When the C_O-Sc_Hf associate in m-hafnium oxide (charge +2, spin 1/2, on the O site with 3 Hf at a mean 2.08 Å, about C1 symmetry, nucleus: O with 1 C at 1.42 Å and 3 Hf at 2.20 to 2.56 Å, 1.42 Å from the atom with the most spin) is calculated with HSE, the p-projected spin magnetization within the atom's PAW sphere is 0.052 electrons.
When the C_Al-Zn_Al associate in corundum (alumina) (charge +2, spin 1, about C1 symmetry, nucleus: O with 4 Al at 1.86 to 2.03 Å, 2.54 Å from the atom with the most spin) is calculated with HSE, the p-projected spin magnetization within the atom's PAW sphere is 0.071 electrons.
We ran HSE on the Li_Al-Sc_Al associate in aluminum nitride (charge 0, spin 1, about Cs symmetry, nucleus: N with 3 Al at 1.88 to 1.91 Å and 1 Li at 2.16 Å, with the most spin, mean of 2 alike) and found that its p-projected spin magnetization within the atom's PAW sphere is 0.480 electrons.
When the point defect Li_Ga in β-gallium oxide (charge -1, spin 1/2, on the Ga site with 4 O at a mean 1.84 Å, about Cs symmetry, nucleus: O with 2 Ga at 1.78 to 1.84 Å and 1 Li at 1.83 Å, 2.94 Å from the atom with the most spin, mean of 2 alike) is calculated with HSE, the p-projected spin magnetization within the atom's PAW sphere is 0.016 electrons.
We ran HSE on La on Hf's site next to La on Zr's site in HfZrO4 [Pc] (polar orthorhombic phase, Hf and Zr in alternate (001) planes, charge -1, spin 1/2, about C1 symmetry, nucleus: O with 2 Hf at 2.14 to 2.21 Å, 1 O at 2.26 Å and 1 Zr at 2.26 Å, with the most spin) (remark: this charge is never the stable one; the defect's images may have set the spin's place) and found that its p-projected spin magnetization within the atom's PAW sphere is 0.469 electrons.
When the point defect Mn_Zr in monoclinic zirconia (charge -2, spin 5/2, about C1 symmetry, nucleus: O with 3 Zr at 2.10 to 2.21 Å and 1 Mn at 2.33 Å, 2.33 Å from the atom with the most spin) is calculated with HSE, the p-projected spin magnetization within the atom's PAW sphere is 0.017 electrons.